r2SCAN+rVV10 predicts that FeTe4 (Cmcm) has a largest atomic magnetic moment of 2.56 μ_B, a J_s of 0.21 T, an absolute DOS spin polarization at E_F of 16 % and a FM stabilisation energy against the most favourable competing order of 6 meV per magnetic atom.